r2SCAN+rVV10 predicts that a surface Hf atom (bonded to 5 O, and to F of the adsorbate; 1.3 Å below the adsorbate-free surface's top heavy atom) beside reacted NF3 (split into NO (with O from the slab, on O) and 3 × F (on Hf)) on OH-terminated m-HfO2(001) (7.6 bridging OH nm⁻²) (surface concentration Γ = 0.95 nm⁻²) (remark: other products may be lower) has a shortest Hf–O bond length of 1.94 Å, a longest Hf–O bond length of 2.18 Å and a Hf(surface)-F(adsorbate) bond distance of 2.13 Å. r2SCAN+rVV10 gives a Hf atom (bonded to 4 O, and to 2 O of the surface) of intact adsorbed Hf(OMe)4 on hydroxylated monoclinic ZrO2(-111), with 4.5 bridging OH per nm² (coverage 0.75 per nm²) (remark: a bond of the surface opens) a shortest Hf–O bond length of 1.94 Å, a longest Hf–O bond length of 2.14 Å, a shortest Hf–O bond length to the surface of 2.13 Å, a maximum bond length r_max(Hf–O_surf) of 2.20 Å and a height above the topmost non-hydrogen atom of the adsorbate-free surface of 1.1 Å.